Computed values

Crystal  Case  Theory  Remark  Result
non-crystalline In–Ga–Zn oxide with [In]:[Ga]:[Zn] = 1:1:4  O atom (bonded to 1 Ga and 2 Zn at 1.83 to 1.99 Å), quenched structure 4, no defects  r2SCAN with semicore states  such values missed their lab check; a learned potential made the glass  quadrupole coupling C_Q of ¹⁷O 5.53 MHz
Mo/N-terminated β-Mo$_2$N(001) with adsorbed MoONCl$_3$  -  r2SCAN+rVV10//rev-vdW-DF2  the same calculation in rev-vdW-DF2 missed its lab check; some starts fell apart, so it may be short-lived  formation energy (against Mo(s), HCl(g), NH3(g), H2O(g) and H2(g)) -5.48 eV
Si$_{40}$O$_{40}$N$_{18}$C$_{10}$H$_{14}$ model of amorphous SiOCN with 11 at.% hydrogen  one triplet O2 molecule, most stable location in one simulation box, center-to-nearest-atom distance in undisturbed glass: 2.92 Å, shortest contact: O···H 2.56 Å  r2SCAN+rVV10  not checked against measurements; the glass is a bond-switching model; the search can miss sites where the gas takes an electron or reacts  solution energy (from the free gas, negative if bound) -0.32 eV; zero-point correction to the solution energy 0.02 eV
LaCl$_3$(10-10)  reaction La* + Cl* + Hhfac(g) → La(hfac)* + HCl(g) at a top La atom (originally bonded to 8 Cl), 1.96 nm² surface cell  RPBE//r2SCAN+rVV10  not checked against measurements  reaction energy of the ligand's uptake 0.35 eV